DFT results

| compound | symmetry | functional | result |
|---|---|---|---|
| ScAl2F9 | P-3m1 | r2SCAN | mean Bader effective charge Q_B of Sc 2.30 e; mean Bader effective charge Q_B of Al 2.66 e; mean Bader effective charge Q_B of F -0.85 e |
| Cs2LaPu3O12 | C2/m | r2SCAN+U | mean Bader effective charge Q_B of Cs 0.91 e; mean Bader effective charge Q_B of La 2.22 e; mean Bader effective charge Q_B of Pu 2.74 e; mean Bader effective charge Q_B of O -1.02 e |
| RbMg2Cd2As3 | R-3m | r2SCAN+rVV10 | mean Bader effective charge Q_B of Rb 0.77 e; mean Bader effective charge Q_B of Mg 1.60 e; mean Bader effective charge Q_B of Cd 0.39 e; mean Bader effective charge Q_B of As -1.58 e |
| TlMnCl3 | Pnma | r2SCAN+U+rVV10 | mean Bader effective charge Q_B of Tl 0.76 e; mean Bader effective charge Q_B of Mn 1.45 e; mean Bader effective charge Q_B of Cl -0.74 e |
| yttrium diselenide (YSe2) | P4/nmm | r2SCAN | mean Bader effective charge Q_B of Y 1.95 e; mean Bader effective charge Q_B of Se -0.98 e |
| CaMg2Si2 | I4/mmm | r2SCAN | mean Bader effective charge Q_B of Ca 1.40 e; mean Bader effective charge Q_B of Mg 1.51 e; mean Bader effective charge Q_B of Si -2.21 e |
| Y2Ni16Ga | R3m | r2SCAN | mean Bader effective charge Q_B of Y 1.76 e; mean Bader effective charge Q_B of Ni -0.24 e; mean Bader effective charge Q_B of Ga 0.39 e |
| MgGaVO4 | P41 | r2SCAN+U | mean Bader effective charge Q_B of Mg 1.75 e; mean Bader effective charge Q_B of Ga 1.98 e; mean Bader effective charge Q_B of V 1.94 e; mean Bader effective charge Q_B of O -1.42 e |
| FeNiP | P4/nmm | r2SCAN | mean Bader effective charge Q_B of Fe 0.38 e; mean Bader effective charge Q_B of Ni 0.29 e; mean Bader effective charge Q_B of P -0.66 e |
| Pb2BiFeO6 | C2/m | r2SCAN+U | mean Bader effective charge Q_B of Pb 1.42 e; mean Bader effective charge Q_B of Bi 2.55 e; mean Bader effective charge Q_B of Fe 1.96 e; mean Bader effective charge Q_B of O -1.22 e |
| La2Pd3Ge4Si | P-4m2 | r2SCAN | mean Bader effective charge Q_B of La 1.58 e; mean Bader effective charge Q_B of Pd -0.80 e; mean Bader effective charge Q_B of Ge -0.14 e; mean Bader effective charge Q_B of Si -0.21 e |
| La2AgAu3Ge4 | P-4m2 | r2SCAN | mean Bader effective charge Q_B of La 1.64 e; mean Bader effective charge Q_B of Ag -0.27 e; mean Bader effective charge Q_B of Au -0.97 e; mean Bader effective charge Q_B of Ge -0.02 e |